| Formula | System | Functional | Remark | Result |
|---|---|---|---|---|
| gas-phase ligand-exchange reaction TiBr4 + Ga(CH3)3 → Ti(CH3)Br3 + Ga(CH3)2Br | - | transition-state theory with Eckart tunneling on PW6B95-D3(BJ)//ωB97X-D3(BJ) | not checked against measurements | log10 of the rate constant in cm³ molecule⁻¹ s⁻¹ (100 °C, high-pressure limit) -16.2; log10 of the rate constant in cm³ molecule⁻¹ s⁻¹ (200 °C, high-pressure limit) -15.9; log10 of the rate constant in cm³ molecule⁻¹ s⁻¹ (300 °C, high-pressure limit) -15.7; log10 of the rate constant in cm³ molecule⁻¹ s⁻¹ (400 °C, high-pressure limit) -15.6 |
| the gas-phase abstraction Al(CH3)2Cl + O → Al(CH2)(CH3)Cl + OH | - | transition-state theory with Eckart tunneling on ωB97M-V//ωB97X-D3(BJ) | in ωB97M-V at 300 °C it's limited by collisions, so only an upper bound; overstated, as the saddle lies below the reactants; the pair may be trapped as a complex | log10 of the rate constant in cm³ molecule⁻¹ s⁻¹ (100 °C, high-pressure limit) -9.2; log10 of the rate constant in cm³ molecule⁻¹ s⁻¹ (200 °C, high-pressure limit) -9.2; log10 of the rate constant in cm³ molecule⁻¹ s⁻¹ (300 °C, high-pressure limit) -9.1; log10 of the rate constant in cm³ molecule⁻¹ s⁻¹ (400 °C, high-pressure limit) -9.1 |
| gas-phase ligand-exchange reaction In(CH3)3 + SnCl4 → In(CH3)2Cl + Sn(CH3)Cl3 | - | transition-state theory with Eckart tunneling on r2SCAN-D4//ωB97X-D3(BJ) | not checked against measurements | log10 of the rate constant in cm³ molecule⁻¹ s⁻¹ (100 °C, high-pressure limit) -16.6; log10 of the rate constant in cm³ molecule⁻¹ s⁻¹ (200 °C, high-pressure limit) -16.3; log10 of the rate constant in cm³ molecule⁻¹ s⁻¹ (300 °C, high-pressure limit) -16.1; log10 of the rate constant in cm³ molecule⁻¹ s⁻¹ (400 °C, high-pressure limit) -16.0 |
| gas-phase protolysis TaH2Cp2F + HF → TaHCp2F2 + H2 | - | transition-state theory with Eckart tunneling on r2SCAN-D4//ωB97X-D3(BJ) | the same calculation in ωB97M-V missed its lab check on rates | log10 of the rate constant in cm³ molecule⁻¹ s⁻¹ (100 °C, high-pressure limit) -17.4; log10 of the rate constant in cm³ molecule⁻¹ s⁻¹ (200 °C, high-pressure limit) -16.5; log10 of the rate constant in cm³ molecule⁻¹ s⁻¹ (300 °C, high-pressure limit) -15.9; log10 of the rate constant in cm³ molecule⁻¹ s⁻¹ (400 °C, high-pressure limit) -15.4 |
| gas-phase oxidative-addition pathway from Rh(CH2CHCH2)(CO)2 + SiH4 to RhH(CH2CHCH2)(SiH3)(CO)2 | - | transition-state theory with Eckart tunneling on ωB97M-V//ωB97X-D3(BJ) | this method missed its lab check on rates; a lower saddle may exist; part of the path wasn't followed, so the barrier may be higher; may be far slower at low pressure | log10 of the rate constant in cm³ molecule⁻¹ s⁻¹ (100 °C, high-pressure limit) -15.2; log10 of the rate constant in cm³ molecule⁻¹ s⁻¹ (200 °C, high-pressure limit) -14.8; log10 of the rate constant in cm³ molecule⁻¹ s⁻¹ (300 °C, high-pressure limit) -14.6; log10 of the rate constant in cm³ molecule⁻¹ s⁻¹ (400 °C, high-pressure limit) -14.3 |
| gas-phase addition Mo((CH3)3CN)2Cl2 + SiH4 → Mo((CH3)3CNH)((CH3)3CN)(SiH3)Cl2 | - | transition-state theory with Eckart tunneling on ωB97M-V//ωB97X-D3(BJ) | not checked against measurements; may be far slower at low pressure | log10 of the rate constant in cm³ molecule⁻¹ s⁻¹ (100 °C, high-pressure limit) -31.1; log10 of the rate constant in cm³ molecule⁻¹ s⁻¹ (200 °C, high-pressure limit) -27.5; log10 of the rate constant in cm³ molecule⁻¹ s⁻¹ (300 °C, high-pressure limit) -25.1; log10 of the rate constant in cm³ molecule⁻¹ s⁻¹ (400 °C, high-pressure limit) -23.4 |
| gas-phase reaction Hf(CH3)2Cp2 + Si(NH2)4 → Hf(CH3)2(NH2)Cp + Si(NH2)3(cyclo[CHCHCHCHCH]) | second reactant: a molecular model of an amino group; surface modeled: silicon nitride | transition-state theory with Eckart tunneling on PW6B95-D3(BJ)//ωB97X-D3(BJ) | not checked against measurements; another of the model's groups binds in the highest saddle, which may lie too low; a lower saddle may exist | log10 of the rate constant in cm³ molecule⁻¹ s⁻¹ (100 °C, high-pressure limit) -35.0; log10 of the rate constant in cm³ molecule⁻¹ s⁻¹ (200 °C, high-pressure limit) -31.0; log10 of the rate constant in cm³ molecule⁻¹ s⁻¹ (300 °C, high-pressure limit) -28.5; log10 of the rate constant in cm³ molecule⁻¹ s⁻¹ (400 °C, high-pressure limit) -26.7 |
| the gas-phase protolysis Ru(CH2CHCH2)2(cod) + CH3OH → Ru(CH2CHCH2)(CH3O)(cod) + CH3CHCH2 | cod: 1,5-cyclooctadiene | transition-state theory with Eckart tunneling on r2SCAN-D4//ωB97X-D3(BJ) | the same calculation in ωB97M-V missed its lab check on rates | log10 of the rate constant in cm³ molecule⁻¹ s⁻¹ (100 °C, high-pressure limit) -23.4; log10 of the rate constant in cm³ molecule⁻¹ s⁻¹ (200 °C, high-pressure limit) -21.6; log10 of the rate constant in cm³ molecule⁻¹ s⁻¹ (300 °C, high-pressure limit) -20.3; log10 of the rate constant in cm³ molecule⁻¹ s⁻¹ (400 °C, high-pressure limit) -19.4 |
| gas-phase silylation MoH2(EtCp)2 + SiH4 → MoH2(EtCp)(SiH3) + EtCpH | EtCpH: 1-ethylcyclopentadiene | transition-state theory with Eckart tunneling on PBE0-D3(BJ)//ωB97X-D3(BJ) | not checked against measurements; part of the path wasn't followed, so the barrier may be higher; needs a change of spin, so may be far slower | log10 of the rate constant in cm³ molecule⁻¹ s⁻¹ (100 °C, singlet path, high-pressure limit) -40.3; log10 of the rate constant in cm³ molecule⁻¹ s⁻¹ (200 °C, singlet path, high-pressure limit) -32.8; log10 of the rate constant in cm³ molecule⁻¹ s⁻¹ (300 °C, singlet path, high-pressure limit) -28.1; log10 of the rate constant in cm³ molecule⁻¹ s⁻¹ (400 °C, singlet path, high-pressure limit) -25.4 |
| gas-phase ligand-exchange reaction InCl3 + SiF4 → InCl2F + SiClF3 | - | transition-state theory with Eckart tunneling on CCSD(T)//ωB97X-D3(BJ) | not checked against measurements; part of the path wasn't followed, so the barrier may be higher; its basis overbinds saddles with such heavy atoms, so the barrier is probably too low | log10 of the rate constant in cm³ molecule⁻¹ s⁻¹ (100 °C, high-pressure limit) -24.7; log10 of the rate constant in cm³ molecule⁻¹ s⁻¹ (200 °C, high-pressure limit) -21.9; log10 of the rate constant in cm³ molecule⁻¹ s⁻¹ (300 °C, high-pressure limit) -20.5; log10 of the rate constant in cm³ molecule⁻¹ s⁻¹ (400 °C, high-pressure limit) -19.5 |
| gas-phase insertion MoH2(EtCp)2 + SiF2 → MoH(SiHF2)(EtCp)2 | - | transition-state theory with Eckart tunneling on ωB97M-V//ωB97X-D3(BJ) | this method missed its lab check on rates; part of the path wasn't followed, so the barrier may be higher; may be far slower at low pressure | log10 of the rate constant in cm³ molecule⁻¹ s⁻¹ (100 °C, high-pressure limit) -20.3; log10 of the rate constant in cm³ molecule⁻¹ s⁻¹ (200 °C, high-pressure limit) -19.2; log10 of the rate constant in cm³ molecule⁻¹ s⁻¹ (300 °C, high-pressure limit) -18.4; log10 of the rate constant in cm³ molecule⁻¹ s⁻¹ (400 °C, high-pressure limit) -17.9 |
| the gas-phase protolysis HfI4 + H2O2 → Hf(OOH)I3 + HI | - | transition-state theory with Eckart tunneling on CCSD(T)//ωB97X-D3(BJ) | the same calculation in ωB97M-V missed its lab check on rates; its basis overbinds saddles with such heavy atoms, so the barrier is probably too low | log10 of the rate constant in cm³ molecule⁻¹ s⁻¹ (100 °C, high-pressure limit) -14.1; log10 of the rate constant in cm³ molecule⁻¹ s⁻¹ (200 °C, high-pressure limit) -14.0; log10 of the rate constant in cm³ molecule⁻¹ s⁻¹ (300 °C, high-pressure limit) -14.0; log10 of the rate constant in cm³ molecule⁻¹ s⁻¹ (400 °C, high-pressure limit) -13.9 |
| the gas-phase protolysis Sn(CH3O)3Cl + CH3OH → Sn(CH3O)4 + HCl | - | transition-state theory with Eckart tunneling on PW6B95-D3(BJ)//ωB97X-D3(BJ) | the same calculation in ωB97M-V missed its lab check on rates | log10 of the rate constant in cm³ molecule⁻¹ s⁻¹ (100 °C, high-pressure limit) -21.0; log10 of the rate constant in cm³ molecule⁻¹ s⁻¹ (200 °C, high-pressure limit) -19.6; log10 of the rate constant in cm³ molecule⁻¹ s⁻¹ (300 °C, high-pressure limit) -18.7; log10 of the rate constant in cm³ molecule⁻¹ s⁻¹ (400 °C, high-pressure limit) -18.0 |
| gas-phase ligand exchange Hf(N(CH3)2)3Cp + AlCl3 → Hf(N(CH3)2)3Cl + AlCpCl2 | - | transition-state theory with Eckart tunneling on ωB97M-V//ωB97X-D3(BJ) | not checked against measurements; overstated, as the saddle lies below the reactants; the pair may be trapped as a complex | log10 of the rate constant in cm³ molecule⁻¹ s⁻¹ (100 °C, high-pressure limit) -11.0; log10 of the rate constant in cm³ molecule⁻¹ s⁻¹ (200 °C, high-pressure limit) -11.0; log10 of the rate constant in cm³ molecule⁻¹ s⁻¹ (300 °C, high-pressure limit) -11.9; log10 of the rate constant in cm³ molecule⁻¹ s⁻¹ (400 °C, high-pressure limit) -12.7 |
| SiH2(CH3)(N(CH3)2)(g) + AlH3(g) → SiH3N(CH3)2(g) + AlH2(CH3)(g) | - | transition-state theory with Eckart tunneling on PW6B95-D3(BJ)//ωB97X-D3(BJ) | not checked against measurements | log10 of the rate constant in cm³ molecule⁻¹ s⁻¹ (100 °C, high-pressure limit) -21.0; log10 of the rate constant in cm³ molecule⁻¹ s⁻¹ (200 °C, high-pressure limit) -19.6; log10 of the rate constant in cm³ molecule⁻¹ s⁻¹ (300 °C, high-pressure limit) -18.6; log10 of the rate constant in cm³ molecule⁻¹ s⁻¹ (400 °C, high-pressure limit) -17.9 |
| gas-phase conversion of Ga(C2H5)2I to Ga(C2H5)I2 via protonolysis by HI with release of C2H6 | - | transition-state theory with Eckart tunneling on PW6B95-D3(BJ)//ωB97X-D3(BJ) | the same calculation in ωB97M-V missed its lab check on rates | log10 of the rate constant in cm³ molecule⁻¹ s⁻¹ (100 °C, high-pressure limit) -17.4; log10 of the rate constant in cm³ molecule⁻¹ s⁻¹ (200 °C, high-pressure limit) -16.6; log10 of the rate constant in cm³ molecule⁻¹ s⁻¹ (300 °C, high-pressure limit) -16.1; log10 of the rate constant in cm³ molecule⁻¹ s⁻¹ (400 °C, high-pressure limit) -15.6 |
| gas-phase conversion of TaBr3F2 to TaBr2F3 via protonolysis by HF with release of HBr | - | transition-state theory with Eckart tunneling on CCSD(T)//ωB97X-D3(BJ) | the same calculation in ωB97M-V missed its lab check on rates; its basis overbinds saddles with such heavy atoms, so the barrier is probably too low | log10 of the rate constant in cm³ molecule⁻¹ s⁻¹ (100 °C, high-pressure limit) -12.7; log10 of the rate constant in cm³ molecule⁻¹ s⁻¹ (200 °C, high-pressure limit) -12.8; log10 of the rate constant in cm³ molecule⁻¹ s⁻¹ (300 °C, high-pressure limit) -12.8; log10 of the rate constant in cm³ molecule⁻¹ s⁻¹ (400 °C, high-pressure limit) -12.7 |
| gas-phase protolysis TaHCp2Cl2 + HCl → TaCp2Cl3 + H2 | - | transition-state theory with Eckart tunneling on PW6B95-D3(BJ)//ωB97X-D3(BJ) | the same calculation in ωB97M-V missed its lab check on rates | log10 of the rate constant in cm³ molecule⁻¹ s⁻¹ (100 °C, high-pressure limit) -25.2; log10 of the rate constant in cm³ molecule⁻¹ s⁻¹ (200 °C, high-pressure limit) -22.8; log10 of the rate constant in cm³ molecule⁻¹ s⁻¹ (300 °C, high-pressure limit) -21.2; log10 of the rate constant in cm³ molecule⁻¹ s⁻¹ (400 °C, high-pressure limit) -20.0 |
| gas-phase ligand-exchange reaction B(CH2CH3)(CH3)2 + Zn(C2H5)2 → B(CH2CH3)2(CH3) + Zn(C2H5)(CH3) | - | transition-state theory with Eckart tunneling on r2SCAN-D4//ωB97X-D3(BJ) | not checked against measurements | log10 of the rate constant in cm³ molecule⁻¹ s⁻¹ (100 °C, high-pressure limit) -18.6; log10 of the rate constant in cm³ molecule⁻¹ s⁻¹ (200 °C, high-pressure limit) -18.2; log10 of the rate constant in cm³ molecule⁻¹ s⁻¹ (300 °C, high-pressure limit) -17.9; log10 of the rate constant in cm³ molecule⁻¹ s⁻¹ (400 °C, high-pressure limit) -17.6 |
| the gas-phase silylation InF3 + Si2Cl6 → In(SiCl3)F2 + SiCl3F | - | transition-state theory with Eckart tunneling on ωB97M-V//ωB97X-D3(BJ) | not checked against measurements | log10 of the rate constant in cm³ molecule⁻¹ s⁻¹ (100 °C, high-pressure limit) -15.3; log10 of the rate constant in cm³ molecule⁻¹ s⁻¹ (200 °C, high-pressure limit) -15.2; log10 of the rate constant in cm³ molecule⁻¹ s⁻¹ (300 °C, high-pressure limit) -15.1; log10 of the rate constant in cm³ molecule⁻¹ s⁻¹ (400 °C, high-pressure limit) -15.0 |
| gas-phase oxidative addition WCp2 + H2 → WH2Cp2 | - | transition-state theory with Eckart tunneling on PW6B95-D3(BJ)//ωB97X-D3(BJ) | the same calculation in ωB97M-V missed its lab check on rates; spin-contaminated; needs a change of spin, so may be far slower; another path, which needs no crossing of spins, may set the rate; may be far slower at low pressure; strong spin-orbit coupling is left out | log10 of the rate constant in cm³ molecule⁻¹ s⁻¹ (100 °C, singlet path, high-pressure limit) -16.4; log10 of the rate constant in cm³ molecule⁻¹ s⁻¹ (200 °C, singlet path, high-pressure limit) -15.2; log10 of the rate constant in cm³ molecule⁻¹ s⁻¹ (300 °C, singlet path, high-pressure limit) -14.4; log10 of the rate constant in cm³ molecule⁻¹ s⁻¹ (400 °C, singlet path, high-pressure limit) -13.8 |
| the gas-phase ligand exchange HfF4 + SiCl(CH3)3 → HfClF3 + SiF(CH3)3 | - | transition-state theory with Eckart tunneling on PBE0-D3(BJ)//ωB97X-D3(BJ) | not checked against measurements | log10 of the rate constant in cm³ molecule⁻¹ s⁻¹ (100 °C, high-pressure limit) -19.7; log10 of the rate constant in cm³ molecule⁻¹ s⁻¹ (200 °C, high-pressure limit) -18.6; log10 of the rate constant in cm³ molecule⁻¹ s⁻¹ (300 °C, high-pressure limit) -17.8; log10 of the rate constant in cm³ molecule⁻¹ s⁻¹ (400 °C, high-pressure limit) -17.3 |
| reaction VOCl3(g) + SiH3N(CH3)2(g) → VO(N(CH3)2)Cl2(g) + SiH3Cl(g) | - | transition-state theory with Eckart tunneling on PW6B95-D3(BJ)//ωB97X-D3(BJ) | not checked against measurements | log10 of the rate constant in cm³ molecule⁻¹ s⁻¹ (100 °C, high-pressure limit) -19.2; log10 of the rate constant in cm³ molecule⁻¹ s⁻¹ (200 °C, high-pressure limit) -18.6; log10 of the rate constant in cm³ molecule⁻¹ s⁻¹ (300 °C, high-pressure limit) -18.1; log10 of the rate constant in cm³ molecule⁻¹ s⁻¹ (400 °C, high-pressure limit) -17.8 |
| the gas-phase abstraction Zn(C2H5)2 + NH2 → Zn(C2H4)(C2H5) + NH3 | - | transition-state theory with Eckart tunneling on PW6B95-D3(BJ)//ωB97X-D3(BJ) | overstated, as the saddle lies below the reactants | log10 of the rate constant in cm³ molecule⁻¹ s⁻¹ (100 °C, high-pressure limit) -9.8; log10 of the rate constant in cm³ molecule⁻¹ s⁻¹ (200 °C, high-pressure limit) -10.5; log10 of the rate constant in cm³ molecule⁻¹ s⁻¹ (300 °C, high-pressure limit) -10.9; log10 of the rate constant in cm³ molecule⁻¹ s⁻¹ (400 °C, high-pressure limit) -11.2 |
| the gas-phase protolysis Ti(CH3)Cl3 + (CH3)3CNH2 → Ti((CH3)3CNH)Cl3 + CH4 | - | transition-state theory with Eckart tunneling on PW6B95-D3(BJ)//ωB97X-D3(BJ) | the same calculation in ωB97M-V missed its lab check on rates | log10 of the rate constant in cm³ molecule⁻¹ s⁻¹ (100 °C, high-pressure limit) -23.8; log10 of the rate constant in cm³ molecule⁻¹ s⁻¹ (200 °C, high-pressure limit) -22.3; log10 of the rate constant in cm³ molecule⁻¹ s⁻¹ (300 °C, high-pressure limit) -21.3; log10 of the rate constant in cm³ molecule⁻¹ s⁻¹ (400 °C, high-pressure limit) -20.4 |
| gas-phase conversion of Hf(CH3O)(OH)3 to Hf(OH)4 via protonolysis by H2O with release of CH3OH | - | transition-state theory with Eckart tunneling on PW6B95-D3(BJ)//ωB97X-D3(BJ) | the same calculation in ωB97M-V missed its lab check on rates; overstated, as the saddle lies below the reactants | log10 of the rate constant in cm³ molecule⁻¹ s⁻¹ (100 °C, high-pressure limit) -14.7; log10 of the rate constant in cm³ molecule⁻¹ s⁻¹ (200 °C, high-pressure limit) -14.6; log10 of the rate constant in cm³ molecule⁻¹ s⁻¹ (300 °C, high-pressure limit) -14.5; log10 of the rate constant in cm³ molecule⁻¹ s⁻¹ (400 °C, high-pressure limit) -14.4 |
| gas-phase protolysis of the titanium complex Ti(N(CH3)2)4 by H2O2 to give Ti(N(CH3)2)3(OOH) + HN(CH3)2 | - | transition-state theory with Eckart tunneling on ωB97M-V//ωB97X-D3(BJ) | this method missed its lab check on rates; part of the path wasn't followed, so the barrier may be higher; overstated, as the saddle lies below the reactants | log10 of the rate constant in cm³ molecule⁻¹ s⁻¹ (100 °C, high-pressure limit) -12.9; log10 of the rate constant in cm³ molecule⁻¹ s⁻¹ (200 °C, high-pressure limit) -13.4; log10 of the rate constant in cm³ molecule⁻¹ s⁻¹ (300 °C, high-pressure limit) -13.6; log10 of the rate constant in cm³ molecule⁻¹ s⁻¹ (400 °C, high-pressure limit) -13.8 |
| ZrCl4 + Si2Cl6 → Zr(SiCl3)Cl3 + SiCl4 (silylation, gas phase) | - | transition-state theory with Eckart tunneling on r2SCAN-D4//ωB97X-D3(BJ) | not checked against measurements | log10 of the rate constant in cm³ molecule⁻¹ s⁻¹ (100 °C, high-pressure limit) -41.7; log10 of the rate constant in cm³ molecule⁻¹ s⁻¹ (200 °C, high-pressure limit) -36.1; log10 of the rate constant in cm³ molecule⁻¹ s⁻¹ (300 °C, high-pressure limit) -32.4; log10 of the rate constant in cm³ molecule⁻¹ s⁻¹ (400 °C, high-pressure limit) -29.8 |
| bimolecular gas-phase abstraction step NH2 + Pt(CH3)2(CO)2 → NH3 + Pt(CH2)(CH3)(CO)2 | - | transition-state theory with Eckart tunneling on r2SCAN-D4//ωB97X-D3(BJ) | not checked against measurements | log10 of the rate constant in cm³ molecule⁻¹ s⁻¹ (100 °C, high-pressure limit) -14.1; log10 of the rate constant in cm³ molecule⁻¹ s⁻¹ (200 °C, high-pressure limit) -13.9; log10 of the rate constant in cm³ molecule⁻¹ s⁻¹ (300 °C, high-pressure limit) -13.8; log10 of the rate constant in cm³ molecule⁻¹ s⁻¹ (400 °C, high-pressure limit) -13.6 |
| the gas-phase insertion SiHCl3 + SiHCl → SiH2ClSiCl3 | - | transition-state theory with Eckart tunneling on CCSD(T)//ωB97X-D3(BJ) | the same calculation in ωB97M-V missed its lab check on rates; may be far slower at low pressure | log10 of the rate constant in cm³ molecule⁻¹ s⁻¹ (100 °C, high-pressure limit) -17.1; log10 of the rate constant in cm³ molecule⁻¹ s⁻¹ (200 °C, high-pressure limit) -16.6; log10 of the rate constant in cm³ molecule⁻¹ s⁻¹ (300 °C, high-pressure limit) -16.2; log10 of the rate constant in cm³ molecule⁻¹ s⁻¹ (400 °C, high-pressure limit) -15.9 |
| the gas-phase protolysis HfCl4 + CH3SH → Hf(CH3S)Cl3 + HCl | - | transition-state theory with Eckart tunneling on PW6B95-D3(BJ)//ωB97X-D3(BJ) | the same calculation in ωB97M-V missed its lab check on rates | log10 of the rate constant in cm³ molecule⁻¹ s⁻¹ (100 °C, high-pressure limit) -22.1; log10 of the rate constant in cm³ molecule⁻¹ s⁻¹ (200 °C, high-pressure limit) -20.4; log10 of the rate constant in cm³ molecule⁻¹ s⁻¹ (300 °C, high-pressure limit) -19.2; log10 of the rate constant in cm³ molecule⁻¹ s⁻¹ (400 °C, high-pressure limit) -18.3 |
| gas-phase conversion of Ru(OH)2F3 to Ru(OH)3F2 via protonolysis by H2O with release of HF | - | transition-state theory with Eckart tunneling on r2SCAN-D4//ωB97X-D3(BJ) | the same calculation in ωB97M-V missed its lab check on rates | log10 of the rate constant in cm³ molecule⁻¹ s⁻¹ (100 °C, high-pressure limit) -12.7; log10 of the rate constant in cm³ molecule⁻¹ s⁻¹ (200 °C, high-pressure limit) -12.9; log10 of the rate constant in cm³ molecule⁻¹ s⁻¹ (300 °C, high-pressure limit) -13.0; log10 of the rate constant in cm³ molecule⁻¹ s⁻¹ (400 °C, high-pressure limit) -13.0 |